DFT results

amorphous indium-gallium oxide (1:2 In:Ga), O atom (bonded to 3 Ga at 1.86 to 1.96 Å), non-defective cell, melt-quench realization 1; HSE06 on r2SCAN geometries (remark: such values missed their lab check; a learned potential made the glass); quadrupole coupling C_Q of ¹⁷O: 5.22 MHz
Ru(0001) (clean surface), reaction [C4H7O]* + Hf(OtBu)4 → OtBu* + [C4H7O]Hf(OtBu)3* (Hf(OtBu)4 = tetrakis(tert-butoxo)hafnium) at a full inhibitor layer of butanal (bound by butanal → C4H7O* + ½ H2; 3.8 per nm²), less one molecule per cell,, 1.57 nm² periodic slab model; r2SCAN+rVV10 (remark: not checked against measurements); transition-state energy (relative to the separated reactants): 1.11 eV; activation barrier (from the adsorbed state): 2.38 eV; reaction energy (from the separated reactants to the adsorbed products): -0.66 eV
gas-phase reaction Co(tfac)3 → Co(tfac)2 + tfac, tfac: trifluoroacetylacetonato; a collision-limit estimate on ωB97M-V//PBE0-D3(BJ) (remark: not checked against measurements; the functionals disagree widely); log10 of an upper bound on the high-pressure rate constant in s⁻¹ (200 °C): 2.7; log10 of an upper bound on the high-pressure rate constant in s⁻¹ (300 °C): 6.3; log10 of an upper bound on the high-pressure rate constant in s⁻¹ (400 °C): 8.8
amorphous gallium-zinc oxide (1:2 Ga:Zn), Zn atom (neighbours O at 1.91, 1.91 and 2.03 Å; H at 1.71 Å; nearest metal Zn at 2.61 Å; 1.71 Å from the defect) at an O vacancy holding two H (charge 0; as two H on metals; the missing O was bonded to 1 Ga and 3 Zn; nearest metals Zn at 1.6 Å, Ga at 1.9 Å, Zn at 1.9 Å, Zn at 3.0 Å and Zn at 3.2 Å); r2SCAN (remark: not checked against measurements; a learned potential made the glass; with the core hole its sign may differ); initial-state Zn 1s binding-energy shift (relative to its element's mean in the defect-free film): 0.09 eV; initial-state Zn 1s binding-energy shift (relative to the same atom without the defect): 0.13 eV
the aqueous cleavage of the Si-O bond of SiF-O at a corner of the cube Si8O12, whose other corners bear H (a cluster model of SiO2) by water, 3 further explicit waters, in pure water, associative path; ωB97M-V/C-PCM//B3LYP-D4 (remark: this method missed its lab check); Gibbs energy of the reactant complex relative to the separated reactants (25 °C): 32.1 kJ/mol; Gibbs energy of the first transition state relative to the separated reactants (Si-O forms, 25 °C): 54.9 kJ/mol; Gibbs energy of the first intermediate relative to the separated reactants (adduct, 25 °C): 24.1 kJ/mol; Gibbs energy of the second intermediate relative to the separated reactants (adduct, 25 °C): 42.5 kJ/mol; Gibbs energy of the third transition state relative to the separated reactants (Si-O breaks and H transfer, 25 °C): 67.8 kJ/mol; Gibbs energy of the product complex relative to the separated reactants (25 °C): 20.8 kJ/mol
Ru at the coincidence boundary between Mo (110) and TiN (001), area per solute 0.84 nm², supercell with 12:10 surface cells, rotation angle 26.2°, in-plane strains in TiN of -1.9% and -4.1%; PBEsol (remark: not checked against measurements; an idealized interface, with no sites tried inside the TiN); segregation energy from a substitutional site in bulk Mo (negative if bound) (most stable site): -0.77 eV
a free-standing (101) film of 8 cation layers cut from polar orthorhombic (Pca21) Hf0.5Zr0.5O2, polar axis c, Hf and Zr in alternate planes, with 2 × (OH⁻ added on the positive face and H⁺ added on the negative face) per 37 Å² cell; r2SCAN+rVV10 (remark: not checked against measurements); energy of the crystal that it was cut from relative to the bulk monoclinic (P21/c) phase: 38.7 meV per cation
gas-phase electron-impact dissociative ionization Mo(CO)₅(OH₂) + e⁻ → CO⁺ + Mo(CO)₄(OH₂) + 2e⁻; r2SCAN-D4//ωB97X-D3(BJ) (remark: not checked against measurements); thermochemical threshold energy at 0 K: 15.42 eV